ScGe3 (Cmcm, no. 63), (111) surface; r2SCAN; work function: 4.02 eV
Sc2MgAl5 (P4/mmm, no. 123), (111) surface; r2SCAN+rVV10; work function: 3.98 eV
Ca3FeN3 (P63/m, no. 176), (0001) surface; r2SCAN; work function: 2.77 eV
CdIn (P63/mmc, no. 194), (10-10) surface; r2SCAN+rVV10; work function: 4.07 eV
RbAg3Au2 (P6/mmm, no. 191), (20-21) surface; r2SCAN; work function: 3.35 eV
Ge4Re3Te3 (Im-3m, no. 229), (211) surface; r2SCAN+rVV10; work function: 4.71 eV
TiNiZn2 (F-43m), (110) surface, no spin; r2SCAN; work function: 4.37 eV
Ca5Ga2Sb6 (Pbam, no. 55), (110) surface; r2SCAN; work function: 4.72 eV
Sn3SbTe2 (Immm, no. 71), (001) surface; r2SCAN+rVV10; work function: 4.74 eV
Lu6RhN4 (I4/mmm), (112) surface; r2SCAN; work function: 2.73 eV
Au3Hg (Pm-3m, no. 221), (211) surface; r2SCAN; work function: 4.62 eV
CuAl2-type Ta2Ni (I4/mcm), (211) surface, no spin; r2SCAN; work function: 4.45 eV
ScMgZn2 (Fm-3m), (331) surface; r2SCAN; work function: 3.94 eV
PdPb (P63/mmc, no. 194), (21-30) surface; r2SCAN; work function: 4.21 eV
CoTe (P63/mmc, no. 194), (11-22) surface; r2SCAN; work function: 4.69 eV
HfTiNb2 (F-43m), (210) surface; PBEsol; work function: 3.88 eV
IrB (P-6m2, no. 187), (11-21) surface; r2SCAN; work function: 5.01 eV
Y3SiSe2 (Immm, no. 71), (001) surface; r2SCAN; work function: 2.92 eV
Mo3Tc4RuAl2 (P4/mmm), (105) surface; PBEsol; work function: 4.81 eV
Ni3O4 (Cmmm, no. 65), (201) surface; r2SCAN+U; work function: 5.82 eV
Dy2RhCu (Fm-3m, no. 225), (110) surface; r2SCAN; work function: 3.23 eV
Mn2Co4AlSi (R-3m, no. 166), (01-18) surface; r2SCAN; work function: 4.77 eV
PtTe4 (P4/m, no. 83), (100) surface; r2SCAN+rVV10; work function: 4.64 eV
NbW3 (Immm), (010) surface; r2SCAN; work function: 4.69 eV